First-principles data

Nb3 Ta10 (#2), (010) face, slab thickness = 5.4 Å | SG4 (remark: doubtful: it includes the strain energy of another functional's geometry) | surface energy per unit area: 3.12 J/m^2
Mn1 Ni2 (#141), (001) face, slab thickness = 21.5 Å | DFT-PBEsol | surface energy per unit area: 2.43 J/m^2
Au1 Sb4 Sn5 (#139), (100) face, slab thickness = 8.5 Å | DFT-HSE06 (remark: doubtful: it includes the strain energy of another functional's geometry) | surface energy per unit area: 0.31 J/m^2
Ni3 Si4 (#12), (010) face, slab thickness = 7.2 Å | DFT-PBEsol | surface energy per unit area: 1.94 J/m^2
Ca1 Pt1 Si1 (#62), (010) face, slab thickness = 8.7 Å | DFT-r2SCAN | surface energy per unit area: 1.07 J/m^2
Al1 Hf1 N1 Ti2 (#63), (110) face, slab thickness = 11.9 Å | SevenNet-l3i5 (machine-learned potential) | surface energy per unit area: 1.49 J/m^2
Be1 Cs4 P2 (#166), (11-20) face, slab thickness = 14.9 Å | r2SCAN+SOC (remark: doubtful: it includes the strain energy of another functional's geometry) | surface energy per unit area: 0.27 J/m^2
KGa (Pnma), (001) surface, 12.7 Å film | MACE-MPA-0 (machine-learned potential) | surface energy per unit area: 0.24 J/m^2
Ir1 Mg2 Si2 (#127), (100) face, slab thickness = 9.3 Å | DFT-r2SCAN | surface energy per unit area: 1.67 J/m^2
Au (C2/m), (100) surface, 8.9 Å film | DFT-HSE06 (remark: doubtful: it includes the strain energy of another functional's geometry) | surface energy per unit area: 0.86 J/m^2 [measured: Au (fcc, Fm-3m): mean surface energy 1.4 J/m² (solid surface tension)]
As1 Ru5 Ta2 (#55), (100) face, slab thickness = 8.1 Å | DFT-HSE06 (remark: doubtful: it includes the strain energy of another functional's geometry) | surface energy per unit area: 2.88 J/m^2
Au1 Bi1 In1 (#186), (10-10) face, slab thickness = 7.8 Å | DFT-r2SCAN | surface energy per unit area: 0.43 J/m^2
Au1 Ba1 Pd2 (#166), (11-20) face, slab thickness = 9.2 Å | PET-OMAD-S (machine-learned potential) | surface energy per unit area: 0.93 J/m^2
ordered PbS0.25Te0.75 (#12), (100) face, slab thickness = 14.5 Å | DFT (LDA) | surface energy per unit area: 0.52 J/m^2
F6 Sr1 Zn2 (#162), (11-20) face, slab thickness = 10.6 Å | HISS (remark: doubtful: it includes the strain energy of another functional's geometry) | surface energy per unit area: 0.55 J/m^2
In1 Na5 O4 (#59), (001) face, slab thickness = 10.9 Å | PBEsol+D3(BJ) (remark: doubtful: it includes the strain energy of another functional's geometry) | surface energy per unit area: 1.10 J/m^2